Simulation summary

[transition-state theory on RPBE//r2SCAN+rVV10] otherwise clean GaAs(110), strained by +1.5% in its plane, reaction CH3* + H* → CH4(g) (recombinative desorption) at two bonded surface atoms (Ga-CH3 and As-H), 1.39 nm² cell (remark: r2SCAN+rVV10 missed its lab check on barriers; a higher saddle may lie on the way): log10 of the rate constant of crossing the barrier in s⁻¹ (400 °C) = 2.2, log10 of the rate constant of crossing the barrier in s⁻¹ (550 °C) = 4.2, log10 of the rate constant of crossing the barrier in s⁻¹ (700 °C) = 5.6
[HSE06-D3(BJ)//r2SCAN+rVV10] Si(100)-2×1 slab with the dangling bond of every dimer atom saturated by one H, reaction Si-H* + SiH3(NMe2) → Si-SiH3* + HNMe2 (ligand exchange on a hydrogen-ended surface), 1.18 nm² cell (remark: not checked against measurements): activation barrier (from the adsorbed state) = 0.83 eV, transition-state energy (relative to the separated reactants) = 0.34 eV, reverse barrier (from the adsorbed products) = 0.72 eV, overall barrier (largest rise from any state to a later one, desorption included) = 0.83 eV
[r²SCAN] amorphous In-Ga-Zn oxide (In:Ga:Zn = 1:3:2), O atom (bonded to 1 In, 1 Ga and 1 Zn; 2.74 Å from the defect) (the higher in coupling of 2 such) at an O vacancy (charge +2; the missing O was bonded to 2 Ga and 1 Zn; nearest metals Ga at 2.0 Å, Zn at 2.2 Å, Ga at 2.2 Å, Ga at 2.9 Å and Ga at 2.9 Å) (remark: such values missed their lab check; a learned potential made the glass): quadrupole coupling C_Q of ¹⁷O = 6.37 MHz, field-gradient asymmetry η = 0.45
[ωB97X-D3(BJ)] prereaction complex for gas-phase formation of Sc(CH3CH2O)Cl2 and HCl from ScCl3 and CH3CH2OH by protonolysis, singlet: H-Cl distance (bond that the reaction forms) = 2.99 Å, H-Cl Mayer bond order (bond that the reaction forms) = 0.00
[r2SCAN ΔSCF on r2SCAN+rVV10 geometries] dehydrated amorphous SiO2 with strained, exposed Si sites and 1.4 free OH/nm², C atom (bonded to H, 2 C and Hf; one of 10 alike) of intact adsorbed HfCp2Cl2, coverage 0.69 per nm² (remark: its lab check passed, but had no case like this; one small patch, and a learned potential made the glass; the surface is metastable, as it has a lower form): core-level C 1s binding energy (from the vacuum level of the adsorbate-free surface, calibrated to one measured line) = 291.11 eV
[RPBE] h-BN (P63/mmc), C on B's site next to C on N's site, at the measured lattice, charge 0, C2v symmetry: bond length C-C (at the defect) = 1.376 Å
[r2SCAN+rVV10//rev-vdW-DF2] the reaction Ir(CH2CHCH2)3* → Ir(CH2CHCH2)2* + CH2CHCH2* on Ir(100) (remark: this method puts whole depositions too far uphill): reaction energy (each species adsorbed separately) = -4.47 eV
[PW6B95-D3(BJ)//ωB97X-D3(BJ)] reactant complex of the gas-phase oxidative addition MoHCp(CO)2 + HI → MoH2CpI(CO)2, singlet (remark: not checked against measurements): enthalpy at 298 K relative to the separated reactants = -81.0 kJ/mol
[r²SCAN] Na and Ga co-doped wurtzite ZnO (4.17% and 4.17% of cation sites, respectively), stress-free, one quasi-random Zn44Na2Ga2O48 cell, lowest unconstrained path found for polarization reversal in 48 formula units (remark: not checked against measurements): switching barrier = 54.5 meV per formula unit
[HSE] alpha-aluminum oxide, La_Al–Si_Al pair, in its lowest form at each charge (remark: the pair may not be bound; the supercell may bias an open shell's anisotropy; not checked against measurements): lowest principal value of the elastic dipole (positive if it expands the crystal) (charge +2, Fermi level at the valence band top) = 20.6 eV, middle principal value of the elastic dipole (positive if it expands the crystal) (charge +2, Fermi level at the valence band top) = 25.4 eV, highest principal value of the elastic dipole (positive if it expands the crystal) (charge +2, Fermi level at the valence band top) = 30.3 eV
[TASK on r2SCAN geometries] Ge_B-doped cubic BN (F-43m) at 6.25% B-site occupancy (5.3×10^21 cm^-3), periodic array of neutral dopants, at the undoped r2SCAN lattice, no spin-orbit coupling (remark: the same calculation in HSE06 missed its lab check): calculated change in the band gap on doping (between the host-like band edges) = -0.365 eV
[RPBE on r2SCAN geometries] fluorinated m-HfO2(-111) slab with F coverage of 18.3 nm⁻², one impact of a neutral 25 eV Ar atom, incident at 30° from the normal, on a line that passes 1.72 Å from F 1.0 Å above the top and 1.09 Å from Hf 0.5 Å below the top, slab at 0 K, at the moment of the greatest force on the projectile (remark: not checked against measurements; one trajectory, not a mean): potential energy (relative to the slab at rest and the projectile far away) = 10.85 eV
[HSE] β-Ga2O3 (C2/m), Tc substituting for Ga, charge +2, spin 1, on the Ga site with 6 O at a mean 2.00 Å, about C1 symmetry, nucleus: Ga with 4 O at 1.81 to 1.91 Å, 3.41 Å from the atom with the most spin: quadrupole coupling eQVzz/h of ⁶⁹Ga = 31.8 MHz, field-gradient asymmetry η = 0.82, net spin on the atom (in its Voronoi cell) = 0.005 electrons, net s spin on the atom (in its PAW sphere) = 0.001 electrons, net p spin on the atom (in its PAW sphere) = 0.004 electrons, net d spin on the atom (in its PAW sphere) = 0.001 electrons
[HSE] 3C-silicon carbide (F-43m, No. 216), O_C–V_Si pair, in its lowest form at each charge (remark: the spin is unsure; not checked against measurements): transition level above valence band (+1/0) = 1.14 eV, pressure coefficient of the transition level's height above the valence band (+1/0) = -9 meV/GPa, pressure coefficient of the transition level's depth below the conduction band (+1/0) = 7 meV/GPa
[r2SCAN ΔSCF on r2SCAN+rVV10 geometries] AlN(0001) with 75% F coverage relative to the top-layer Al sites, O atom (bonded to H and C, and to Al of the surface; donating an H bond to F) of intact adsorbed acetic acid, coverage 1.00 per nm² (remark: not checked against measurements; the slab has an unscreened polarization field; a bond of the surface opens): core-level O 1s binding-energy shift (relative to O bonded to H and C in gaseous AcOH) = 1.20 eV, initial-state part of the O 1s shift (relative to O bonded to H and C in gaseous AcOH) = 3.06 eV, final-state (screening) part of the O 1s shift (relative to O bonded to H and C in gaseous AcOH) = -1.86 eV
[LAK on r2SCAN geometries] amorphous InGaO_x (In/Ga = 1/2), O atom (bonded to 3 Ga at 1.85 to 1.91 Å), defect-free, quenched sample 7 (remark: such values missed their lab check; a learned potential made the glass): quadrupole coupling C_Q of ¹⁷O = 5.25 MHz